First-principles data

Formula	Symmetry	Case	Method	Remark	Result
germanium (Ge)	P43212, tetragonal	silver at a substitutional site (AgGe) (site 1 of 2), 1 out of 48	SevenNet-l3i5 (machine-learned potential)	-	substitution energy 0.8 eV
FeCo2Ni	R3m, rhombohedral	(11-20) surface plane, film thickness 7.4 Å	HSE06	doubtful: it includes the strain energy of another functional's geometry	surface energy 1.9 J/m²
B11 TiAu	-	germanium at the titanium position (GeTi), 1 out of 16	LDA	-	density of states within about 0.4 eV of the Fermi level 0.611 states/eV per atom
stannite copper zinc silicon sulfide	-	antimony at the sulfur position (SbS), 1 out of 16	r²SCAN+D3(BJ)-ATM	-	calculated gap between filled and empty levels 0.000 eV
RaMnSbF	P4/nmm, tetragonal	-	HSE06	not the ground state; doubtful: it includes the strain energy of another functional's geometry	energy of formation -1.8 eV per atom
Sc4PtIn3	P4/mmm, tetragonal	neutral vacant scandium site (VSc) (12-fold site), 32-atom cell, chemical potentials of the pure elements	HSE06	doubtful: it includes the strain energy of another functional's geometry	defect formation energy 1.3 eV
Sc3NiAl3Si2	-	(10-10)-oriented slab, ~11 Å thick, indexed on the ordered crystal's axes, outermost Sc replaced by Mg	PBEsol	-	density of states within about 0.2 eV of the Fermi level 0.464 states/eV per atom
V2Pt	I4/mmm, tetragonal	-	GAM	-	density of states within about 0.2 eV of the Fermi level 1.209 states/eV per atom; mean Fermi velocity 2.704 10⁵ m/s
ZrMoN2	Pnma, orthorhombic	oxygen at the nitrogen position (ON) (next to 3 Mo and 3 Zr), 1 out of 16	LDA	doubtful: it includes the strain energy of another functional's geometry	substitution energy -1.3 eV
Sr3PdP4	Immm, orthorhombic	(100) surface plane, film thickness 11.5 Å	HSE06	-	density of states within about 0.2 eV of the Fermi level 0.434 states/eV per atom
Ta6Nb2CN3	P2/m	neutral Ta vacancy (site 1 of 3), 24-atom cell, from the pure elements	r²SCAN+D3(BJ)-ATM	doubtful: it includes the strain energy of another functional's geometry	defect formation energy 4.3 eV
Zr2PtGeSi	C2/m	-	PBEsol	-	transverse speed of sound in a polycrystal 2.893 km/s; elastic Debye temperature 373.2 K
Ag2Zn3Ga2	C2/m, monoclinic	(100) surface plane, film thickness 17.3 Å	PET-OMat-S (machine-learned potential)	-	surface energy 0.7 J/m²
Be2Y2SiO7	P-421m	neutral Y interstitial, 48-atom cell	mBEEF	-	calculated widest gap near the Fermi level 3.977 eV; calculated gap between filled and empty levels 0.772 eV
Sc3AsSe2	C2/m, monoclinic	(010) surface plane, film thickness 11.5 Å	vdW-DF2	doubtful: it includes the strain energy of another functional's geometry	surface energy 1.0 J/m²
Sc6GeTe5	C2/m, monoclinic	(010) surface plane, film thickness 18.3 Å	HSEsol	doubtful: it includes the strain energy of another functional's geometry	surface energy 0.7 J/m²